Simulation summary

[HSE06 on r²SCAN geometries] InAs (F-43m) with Be on 3.7% of the In sites (6.6×10²⁰ cm⁻³), periodic array of neutral dopants, at the undoped r2SCAN+rVV10 lattice, no spin-orbit coupling (remark: this method missed its lab check): band-filling shift of the absorption edge for as many holes in the rigid bands of the dopant-free host = 0.414 eV, optical hole mass with E_F shifted rigidly in the undoped host bands to give the same hole count = 0.457 m₀, unscreened plasma frequency ħω_p (rigid-band model of the undoped host, same hole density) = 1.41 eV
[r2SCAN] InGaZnO4 (R3m) with Lu on 6.25% of the Zn sites (7.7×10²⁰ cm⁻³), crystal with Ga and Zn in separate layers, periodic array of neutral dopants, at the undoped r2SCAN lattice, no spin-orbit coupling (remark: the same calculation in HSE06 missed its lab check): Burstein–Moss shift of the undoped host at the same electron concentration in the rigid-band approximation = 1.005 eV, optical effective mass of the undoped host in the rigid-band approximation at the same electron concentration = 0.391 m₀, unscreened ħω_p (undoped host, rigid bands, same electron concentration) = 1.64 eV
[TASK on r²SCAN geometries] InAs (space group F-43m) doped with 6.6×10²⁰ cm⁻³ Sn occupying 3.7% of the In sublattice, neutral dopants in a periodic supercell, lattice constants fixed at the undoped r2SCAN+rVV10 values, without SOC (remark: the same calculation in HSE06 missed its lab check; the sampled k-points may miss some valleys): blue shift of the absorption edge of the undoped host at the same electron concentration in jellium = 1.383 eV, optical mass of the pristine host at the same free-electron density with compensating jellium = 0.263 m₀, bare free-carrier plasmon energy of the impurity-free host with the same number of added electrons in jellium = 1.86 eV
[TASK on r²SCAN geometries] heavily Ga-doped ZnO (P6₃mc) at a doping level of 8.8×10²⁰ cm⁻³ (2.08% of Zn replaced), periodically repeated neutral dopants, lattice constants fixed at the undoped r2SCAN values, no SOC (remark: the same calculation in HSE06 missed its lab check): Burstein–Moss shift of the undoped host at the same electron concentration in the rigid-band approximation = 1.097 eV, optical effective mass of the undoped host in the rigid-band approximation at the same electron concentration = 0.432 m₀, unscreened ħω_p (undoped host, rigid bands, same electron concentration) = 1.68 eV
[r2SCAN] crystalline germanium (Fd-3m) with 6.8×10²⁰ cm⁻³ of gallium impurities occupying 1.56% of the lattice sites, periodic charge-neutral doping, pristine r2SCAN lattice constants, SOC not included, using the L-valley conduction band edge (remark: the same calculation in HSE06 missed its lab check): doping-induced increase in optical bandgap = 0.607 eV, hole Drude effective mass = 0.287 m₀, intraband plasma frequency = 1.81 eV
[TASK on r²SCAN geometries] InAs (space group F-43m) doped with 6.6×10²⁰ cm⁻³ Si occupying 3.7% of the In sublattice, neutral dopants in a periodic supercell, lattice constants fixed at the undoped r2SCAN+rVV10 values, without SOC (remark: the same calculation in HSE06 missed its lab check): Burstein–Moss shift of the undoped host at the same electron concentration in the rigid-band approximation = 1.403 eV, optical effective mass of the undoped host in the rigid-band approximation at the same electron concentration = 0.264 m₀, unscreened ħω_p (undoped host, rigid bands, same electron concentration) = 1.85 eV
[r2SCAN] ZnO (hexagonal, P63mc) with 6.25% B occupancy on the Zn site (2.6×10²¹ cm⁻³), periodically repeated neutral dopants, lattice constants fixed at the undoped r2SCAN values, no SOC (remark: the same calculation in HSE06 missed its lab check): Burstein–Moss shift of the undoped host at the same electron concentration in the rigid-band approximation = 1.998 eV, optical effective mass of the undoped host in the rigid-band approximation at the same electron concentration = 0.584 m₀, unscreened ħω_p (undoped host, rigid bands, same electron concentration) = 2.50 eV
[LAK on r²SCAN geometries] ZnO (hexagonal, P63mc) with 6.25% Lu occupancy on the Zn site (2.6×10²¹ cm⁻³), periodically repeated neutral dopants, lattice constants fixed at the undoped r2SCAN values, no SOC (remark: the same calculation in HSE06 missed its lab check): Burstein–Moss shift of the undoped host at the same electron concentration in the rigid-band approximation = 1.965 eV, optical effective mass of the undoped host in the rigid-band approximation at the same electron concentration = 0.579 m₀, unscreened ħω_p (undoped host, rigid bands, same electron concentration) = 2.51 eV
[LAK on r²SCAN geometries] GaAs (space group F-43m) doped with 6.9×10²⁰ cm⁻³ Sn occupying 3.12% of the Ga sublattice, periodically repeated neutral dopants, lattice constants fixed at the undoped r2SCAN values, no SOC (remark: the same calculation in HSE06 missed its lab check; the sampled k-points may miss some valleys): blue shift of the absorption edge of the undoped host at the same electron concentration in jellium = 0.636 eV, optical mass of the pristine host at the same free-electron density with compensating jellium = 0.211 m₀, bare free-carrier plasmon energy of the impurity-free host with the same number of added electrons in jellium = 2.12 eV
[r2SCAN] InP (F-43m) with Mg on 3.7% of the In sites (7.3×10²⁰ cm⁻³), periodic array of neutral dopants, at the undoped r2SCAN+rVV10 lattice, no spin-orbit coupling (remark: the same calculation in HSE06 missed its lab check): band-filling shift of the absorption edge for as many holes in the rigid bands of the dopant-free host = 0.359 eV, optical hole mass with E_F shifted rigidly in the undoped host bands to give the same hole count = 0.517 m₀, unscreened plasma frequency ħω_p (rigid-band model of the undoped host, same hole density) = 1.39 eV
[r2SCAN] In2O3:Mo (Ia-3, 6.25% of In sites, [Mo] = 1.9×10²¹ cm⁻³), ordered neutral dopants, site CN = 6 (O neighbors), undoped-host lattice (r2SCAN), site sym. -3, w/o SOC (remark: the same calculation in HSE06 missed its lab check; another form is close in energy, and other methods may prefer it; dopant states pin the Fermi level, so the carrier count is an estimate): Burstein–Moss shift of the undoped host at the same electron concentration in the rigid-band approximation = 0.539 eV, optical effective mass of the undoped host in the rigid-band approximation at the same electron concentration = 0.281 m₀, unscreened ħω_p (undoped host, rigid bands, same electron concentration) = 1.01 eV
[LAK on r²SCAN geometries] InP (space group F-43m) doped with 3.1×10²⁰ cm⁻³ Te occupying 1.56% of the P sublattice, neutral dopants in a periodic supercell, lattice constants fixed at the undoped r2SCAN+rVV10 values, without SOC (remark: the same calculation in HSE06 missed its lab check): Burstein–Moss shift of the undoped host at the same electron concentration in the rigid-band approximation = 0.810 eV, optical effective mass of the undoped host in the rigid-band approximation at the same electron concentration = 0.280 m₀, unscreened ħω_p (undoped host, rigid bands, same electron concentration) = 1.23 eV
[TASK on r²SCAN geometries] β-Ga2O3:Ge (C2/m, [Ge] = 9.5×10²⁰ cm⁻³, on 2.5% of Ga sites), neutral impurity under periodic boundary conditions, site surrounded by 4 O, site-symmetry group m (C_s), cell held at the undoped r2SCAN lattice, without spin-orbit coupling (remark: the same calculation in HSE06 missed its lab check; another form is close in energy, and other methods may prefer it): Burstein–Moss shift of the undoped host at the same electron concentration in the rigid-band approximation = 0.982 eV, optical effective mass of the undoped host in the rigid-band approximation at the same electron concentration = 0.438 m₀, unscreened ħω_p (undoped host, rigid bands, same electron concentration) = 1.73 eV
[HSE06 on r²SCAN geometries] heavily Ge-doped ZnO (P6₃mc) at a doping level of 8.8×10²⁰ cm⁻³ (2.08% of Zn replaced), periodically repeated neutral dopants, lattice constants fixed at the undoped r2SCAN values, no SOC (remark: this method missed its lab check): Burstein–Moss shift of the undoped host at the same electron concentration in the rigid-band approximation = 1.632 eV, optical effective mass of the undoped host in the rigid-band approximation at the same electron concentration = 0.494 m₀, unscreened ħω_p (undoped host, rigid bands, same electron concentration) = 2.22 eV
[LAK on r²SCAN geometries] SnO2 (P42/mnm) with F on 1.56% of the O sites (8.6×10²⁰ cm⁻³), periodic array of neutral dopants, at the undoped r2SCAN lattice, no spin-orbit coupling (remark: the same calculation in HSE06 missed its lab check): Burstein–Moss shift of the undoped host at the same electron concentration in the rigid-band approximation = 1.238 eV, optical effective mass of the undoped host in the rigid-band approximation at the same electron concentration = 0.381 m₀, unscreened ħω_p (undoped host, rigid bands, same electron concentration) = 1.77 eV
[TASK on r²SCAN geometries] InAs (F-43m) with Mg on 3.7% of the In sites (6.6×10²⁰ cm⁻³), periodic array of neutral dopants, at the undoped r2SCAN+rVV10 lattice, no spin-orbit coupling (remark: the same calculation in HSE06 missed its lab check): doping-induced increase in optical bandgap = 0.479 eV, hole Drude effective mass = 0.485 m₀, intraband plasma frequency = 1.37 eV